1. SiF₄ adsorption complex on clean Cu(111), coverage 1.14 per nm², intact: r2SCAN+rVV10 shortest adsorbate-surface F(ads)···Cu(surf) contact (non-bonded) 3.03 angstrom, largest Δd(Si-F) on adsorption 0.003 angstrom
2. CF₄ adsorbate on a clean Cu₂O(111) substrate, coverage 0.81 per nm², intact: r2SCAN+rVV10 (remark: the surface is metastable, as it has a lower form) shortest adsorbate-surface F(ads)···Cu(surf) contact (non-bonded) 2.90 angstrom, largest Δd(C-F) on adsorption 0.010 angstrom